DFT results

GeSi6C (space group #38) by r²SCAN -> formation enthalpy 0.2 eV/atom
NbSi (space group #65) by r²SCAN -> formation enthalpy -0.3 eV/atom
ordered Hf1.5Zr1.5Ru2Ir (space group #123) by r²SCAN -> formation enthalpy -0.8 eV/atom
Ti4Cu3 (space group #139) by r²SCAN -> formation enthalpy -0.1 eV/atom
InCuS (space group #62) by PBEsol -> formation enthalpy -0.2 eV/atom
Cr3Sn (space group #223) by LDA -> formation enthalpy 0.2 eV/atom
Sc2Mg3Ge (space group #6) by rev-vdW-DF2 (remark: doubtful: it includes the strain energy of another functional's geometry) -> formation enthalpy -0.2 eV/atom
MgSc4Ir2 (space group #166) by MS2 (remark: doubtful: it includes the strain energy of another functional's geometry) -> formation enthalpy -0.6 eV/atom
Hf2OsPdP2 (space group P-4m2) by TPSS -> formation enthalpy -0.6 eV/atom
VNbTaO6 (space group #102) by SCAN+rVV10 (remark: not the ground state; doubtful: it includes the strain energy of another functional's geometry) -> formation enthalpy -3.0 eV/atom
Cu2BiInSe4 (space group I-42m) by r²SCAN -> formation enthalpy -0.4 eV/atom
ordered W0.5Mo0.5PAs (space group #8) by LDA (remark: doubtful: it includes the strain energy of another functional's geometry) -> formation enthalpy -0.4 eV/atom